Computed values

| Formula | Symmetry | Case | Theory | Remark | Result |
|---|---|---|---|---|---|
| hexagonal Co | P63/mmc | H_i diffusion, ferromagnetic phase, highest saddle-point configuration of the 3D diffusion pathway, 3 Co in the first shell of H | RPBE | - | Bader charge on H -0.28 e; volume of the H atom's Bader basin 2.9 Å3; H site moment, m(H) 0.02 Bohr magnetons; total magnetic moment change ΔM with respect to the pristine host -0.6 Bohr magnetons |
| interstitial H in amorphous In-Ga-Zn oxide (In:Ga:Zn = 5:1:6) | - | charge 0, with H bonded to Zn at 1.78 Å, Zn at 1.91 Å, In at 2.09 Å, Zn at 2.15 Å, and 2.14 Å from the nearest O | r2SCAN meta-GGA | a learned potential made the glass | Bader charge of H -0.24 e |
| V_O containing one H in a-InGaZnO4 | - | q = 0, H–In = 1.87 and 2.09 Å, nearest O at 2.65 Å from H | r2SCAN meta-GGA | a learned potential made the glass | Bader charge of H -0.44 e |
| orthorhombic NiSi | Pnma | H at an interstitial site, a further low-energy site, H surrounded by 2 Ni and 2 Si, offset 1.58 Å from the closest undisplaced Ni position | r2SCAN meta-GGA | - | Bader charge on H -0.44 e; volume of the H atom's Bader basin 3.6 Å3 |
| hydrogen interstitial defect in amorphous In-Ga-Zn oxide of metal composition In:Ga:Zn = 1:3:6 | - | q = 0, d(H–Zn) = 1.70 Å, d(H–In) = 2.30 Å, d_min(H···O) = 2.31 Å | r2SCAN meta-GGA | a learned potential made the glass | Bader charge of H -0.20 e |
| cubic AlOs | Pm-3m | H_i diffusion, at the top of the highest barrier on the 3D diffusion pathway, 3 Os and 2 Al neighboring H | r2SCAN meta-GGA | - | Bader charge on H -0.51 e; volume of the H atom's Bader basin 3.6 Å3 |
| an extra H atom in amorphous WSi2 | - | in one cell, at the most stable site, with nearby atoms W 1.78, Si 1.79, Si 2.55 Å away | r2SCAN meta-GGA | a learned potential made the glass | Bader charge on H -0.49 e; est. partial vol. of H 1.8 Å3; largest displacement of any host atom (here Si) 1.11 angstrom |
| V_OH defect (one H inside an O vacancy) in a-In-Ga-Zn-O with In:Ga:Zn = 4:2:3 | - | q = 0, d(H–Zn) = 1.64 Å, d(H–In) = 2.15 Å, d_min(H···O) = 2.78 Å | r2SCAN meta-GGA | a learned potential made the glass | Bader charge of H -0.46 e |
| V_OH defect (one H inside an O vacancy) in a-In-Ga-Zn-O with In:Ga:Zn = 10:1:1 | - | q = 0, H–In = 1.87 and 2.14 Å, nearest O at 2.56 Å from H | r2SCAN meta-GGA | a learned potential made the glass | Bader charge of H -0.43 e |
| an O vacancy holding one H in amorphous In2O3 | - | charge 0, with H bonded to In at 1.80 Å, and 2.85 Å from the nearest O | r2SCAN meta-GGA | a learned potential made the glass | Bader charge of H -0.42 e |
| excess hydrogen atom in a-Mo2C | - | in one cell, at the most stable site, with nearby atoms Mo 1.97, Mo 2.01, Mo 2.07, Mo 2.07, Mo 2.08, Mo 2.14 Å away | r2SCAN meta-GGA | a learned potential made the glass | Bader charge on H -0.51 e; est. partial vol. of H 1.7 Å3; largest displacement of any host atom (here Mo) 0.09 angstrom |
| cubic Cu | Fm-3m | H trapped at a vacancy, H at a site neighboring 5 Cu | r2SCAN meta-GGA | - | Bader charge on H -0.27 e; volume of the H atom's Bader basin 4.0 Å3 |
| cubic ZrN | Fm-3m | H at an interstitial site, ground-state configuration, H adjacent to 4 Zr and 4 N | r2SCAN meta-GGA | - | Bader charge on H -0.51 e; volume of the H atom's Bader basin 3.6 Å3 |
| an O vacancy holding one H in amorphous In-Ga-Zn oxide (In:Ga:Zn = 1:1:2) | - | charge 0, with H bonded to Ga at 1.51 Å, Zn at 2.15 Å, and 2.14 Å from the nearest O | r2SCAN meta-GGA | a learned potential made the glass | Bader charge of H -0.38 e |
| NiAl | Pm-3m | H trapped at a vacancy of Al, H next to 2 Ni and 2 Al, one Ni atom moved from its own site to a site of Al | r2SCAN meta-GGA | - | Bader charge on H -0.49 e; volume of the H atom's Bader basin 5.0 Å3 |
| excess hydrogen atom in a-MoN | - | in one cell, at the most stable site, with nearby atoms N 1.03, Mo 2.48, N 2.61 Å away | r2SCAN meta-GGA | a learned potential made the glass | Bader charge on H 0.38 e; est. partial vol. of H 1.0 Å3; largest displacement of any host atom (here Mo) 0.19 angstrom |